* orthorhombic LaTiO$_3$: r²SCAN (remark: only rough, in a semimetal) ω$_p$,mid/ω$_p$,max (principal values) 0.93
* Pd5In2 in Ibam: r²SCAN ω$_p$,mid/ω$_p$,max (principal values) 0.98, solar absorption efficiency of a flat surface 35 %, daylight transmittance at a film thickness of 10 nm 28 %, plasmonic figure of merit −ε′/ε″ at 633 nm 0.49, reflectivity at 633 nm 62 %, reflectance difference between polarizations at 633 nm 6 points
* Fe$_3$Co$_7$ in C2/m, No. 12: r²SCAN+rVV10 ω$_p$,mid/ω$_p$,max (principal values) 0.97, solar absorption efficiency of a flat surface 33 %, daylight transmittance at a film thickness of 10 nm 26 %, plasmonic figure of merit −ε′/ε″ at 633 nm 0.08, reflectivity at 633 nm 52 %, reflectance difference between polarizations at 633 nm 1 points
* β-Mo$_2$N: r²SCAN ω$_p$,mid/ω$_p$,max (principal values) 1, solar absorption efficiency of a flat surface 38 %, daylight transmittance at a film thickness of 200 nm 0.00 %, plasmonic figure of merit −ε′/ε″ at 555 nm 0.00, reflectivity at 555 nm 58 %, reflectance difference between polarizations at 555 nm 1 points
* Y$_3$Ge$_3$Si$_2$ in P$\bar{6}$2m, No. 189: r²SCAN ω$_p$,mid/ω$_p$,max (principal values) 0.98, solar absorption efficiency of a flat surface 43 %, daylight transmittance at a film thickness of 200 nm 0.00 %, plasmonic figure of merit −ε′/ε″ at 555 nm 0.00, reflectivity at 555 nm 54 %, reflectance difference between polarizations at 555 nm 5 points
* Ta3Te2 in I4/mmm: r²SCAN ω$_p$,mid/ω$_p$,max (principal values) 1, solar absorption efficiency of a flat surface 49 %, daylight transmittance at a film thickness of 10 nm 27 %, plasmonic figure of merit −ε′/ε″ at 633 nm 0.00, reflectivity at 633 nm 50 %, reflectance difference between polarizations at 633 nm 11 points
* Ti$_3$Zn$_2$Ga in Cmmm, No. 65: r²SCAN ω$_p$,mid/ω$_p$,max (principal values) 0.92, solar absorption efficiency of a flat surface 45 %, daylight transmittance at a film thickness of 200 nm 0.00 %, plasmonic figure of merit −ε′/ε″ at 555 nm 0.02, reflectivity at 555 nm 52 %, reflectance difference between polarizations at 555 nm 7 points
* ScV$_2$Al$_4$ in I4/mmm, No. 139: r²SCAN ω$_p$,mid/ω$_p$,max (principal values) 1, solar absorption efficiency of a flat surface 48 %, daylight transmittance at a film thickness of 10 nm 18 %, plasmonic figure of merit −ε′/ε″ at 633 nm 0.00, reflectivity at 633 nm 52 %, reflectance difference between polarizations at 633 nm 5 points
* Ba$_2$InO in Cmcm, No. 63: r²SCAN+rVV10 ω$_p$,mid/ω$_p$,max (principal values) 0.38, solar absorption efficiency of a flat surface 53 %, daylight transmittance at a film thickness of 200 nm 0.00 %, plasmonic figure of merit −ε′/ε″ at 555 nm 0.18, reflectivity at 555 nm 49 %, reflectance difference between polarizations at 555 nm 18 points
* Ti3N in R-3c: r²SCAN ω$_p$,mid/ω$_p$,max (principal values) 0.70, solar absorption efficiency of a flat surface 45 %, daylight transmittance at a film thickness of 200 nm 0.00 %, plasmonic figure of merit −ε′/ε″ at 555 nm 0.00, reflectivity at 555 nm 53 %, reflectance difference between polarizations at 555 nm 11 points
* Hf$_2$Se in P6$_3$/mmc, No. 194: r²SCAN ω$_p$,mid/ω$_p$,max (principal values) 1, solar absorption efficiency of a flat surface 55 %, daylight transmittance at a film thickness of 200 nm 0.00 %, plasmonic figure of merit −ε′/ε″ at 555 nm 0.00, reflectivity at 555 nm 46 %, reflectance difference between polarizations at 555 nm 6 points
* Nd3Cu4Sn4 in Immm: r²SCAN ω$_p$,mid/ω$_p$,max (principal values) 0.75, solar absorption efficiency of a flat surface 50 %, daylight transmittance at a film thickness of 200 nm 0.00 %, plasmonic figure of merit −ε′/ε″ at 555 nm 0.00, reflectivity at 555 nm 48 %, reflectance difference between polarizations at 555 nm 4 points
* Ti$_2$AlC MAX phase: r²SCAN ω$_p$,mid/ω$_p$,max (principal values) 1, solar absorption efficiency of a flat surface 49 %, daylight transmittance at a film thickness of 200 nm 0.00 %, plasmonic figure of merit −ε′/ε″ at 555 nm 0.00, reflectivity at 555 nm 44 %, reflectance difference between polarizations at 555 nm 5 points
* B2 ScAl in Pm-3m: r²SCAN+rVV10 ω$_p$,mid/ω$_p$,max (principal values) 1, solar absorption efficiency of a flat surface 44 %, daylight transmittance at a film thickness of 10 nm 17 %, plasmonic figure of merit −ε′/ε″ at 633 nm 0.02, reflectivity at 633 nm 61 %, reflectance difference between polarizations at 633 nm 0 points
* Ti$_4$Pd$_{15}$Au in P4/mmm, No. 123: r²SCAN ω$_p$,mid/ω$_p$,max (principal values) 1, solar absorption efficiency of a flat surface 37 %, daylight transmittance at a film thickness of 10 nm 12 %, plasmonic figure of merit −ε′/ε″ at 633 nm 0.06, reflectivity at 633 nm 67 %, reflectance difference between polarizations at 633 nm 2 points